Calculated properties

With r2SCAN molecular dynamics, we obtain for the recoil ejection of Mo from the surface of monolayer MoS2 with an areal density of 2.9 nm⁻² of Cl substituted on the S sublattice (kick along the outward normal to the Mo atom, which has 4 Mo-S and 2 Mo-Cl bonds to the surface and lies 1.90 Å below the highest atom, 1.40 nm² cell at 0 K, one trajectory after a recoil of 12.14 eV, the departing fragment being the kicked atoms with any ligands that hung on them, less any that have broken away) a vertical rise of the escaping fragment at 140.9 fs of 3.52 Å, a vertical rise of the escaping fragment at 174.57 fs of 4.06 Å, a vertical rise of the escaping fragment at 211.35 fs of 4.52 Å, a vertical rise of the escaping fragment at 307.38 fs of 5.03 Å, a vertical rise of the escaping fragment at 369.62 fs of 5.54 Å and a vertical rise of the escaping fragment at 407.02 fs of 6.03 Å.

With TASK on r2SCAN geometries, we obtain for Al-site-doped AlSb (F-43m) with 5.4×10²⁰ Cd atoms per cm³ (3.12% of that sublattice) (periodic doping, neutral charge state, lattice vectors held at pristine r2SCAN+rVV10 values, SOC off) (remark: not checked against measurements) a host-core-aligned shift of the valence band maximum (VBM) with doping of 0.120 eV, a Bloch spectral weight of the VB edge of 90 %, a VBM weight on Cd of 2.6 %, a CBM shift upon doping, with host-core alignment of 0.048 eV, a CBM spectral weight of 98 % and a cadmium character of the conduction band edge of 0.8 %.

With RPBE on r2SCAN geometries, we obtain for osmium diffusing by the vacancy mechanism in orthorhombic NiSi (#62) (Ni-site species + V_Ni pair, cell setting with b < a < c) (remark: not checked against measurements; activation energies built on it missed their lab check) a migration energy along [100] of 2.94 eV, an upper bound on the 3D migration barrier of 2.95 eV and a highest saddle-point energy for solute jumps, relative to the most stable solute–vacancy pair of 2.94 eV.

Calculations on acetylacetone (enol) adsorbed on AlN(10-10), with one NH2 on each top Al and one H on each top N (molecular adsorbate, areal density 1.08 nm⁻²) with r2SCAN+rVV10 (remark: at best metastable, as a reacted form is lower in r2SCAN+rVV10) yield a net atoms-in-molecules (Bader) charge on the adsorbate of -0.02 e and a vacuum level shift ΔE_vac due to adsorption of 0.28 eV.

Calculations on gaseous As(vinyl)2 (name: divinylarsenic) with binary-encounter-Bethe (BEB) theory on G0W0 levels//ωB97X-D3(BJ) (remark: not checked against measurements) yield an electron energy at the ionization cross section maximum of 65 eV.

With ωB97M-V//ωB97X-D3(BJ), we obtain for the ligand-exchange pathway from NbI5 + TiCl4 to NbClI4 + TiCl3I in the gas phase (remark: not checked against measurements) a ΔH_TS (298 K, singlet, step 1 of 2, vs. separated reactants) of -16.6 kJ/mol.

Calculations on polar o-Hf0.5Zr0.5O2 co-doped on the cation sublattice with Si (3.12%) and Ce (3.12%) (zero external stress, one special quasi-random Hf15Zr15SiCeO64 cell, domain-wall-free switching with interchange of the spacer and polar layers) with DFT (r2SCAN) (remark: not checked against measurements; another path to the same state is lower) yield a switching barrier E_b of 56.2 meV per formula unit.

Calculations on a Mo atom (in a molecule with no bond to the surface; bonded to 6 C) of intact adsorbed Mo(CO)6 on amorphous HfO2 with 6.7 OH per nm² (coverage 0.84 per nm²) with HSE06 ΔSCF on r2SCAN+rVV10 geometries (remark: not checked against measurements; one small patch, and a learned potential made the glass; less sure for a transition metal in a compound) yield a core-level Mo 3d5/2 binding-energy shift relative to Mo bonded to 6 C in gaseous hexacarbonylmolybdenum of -0.82 eV.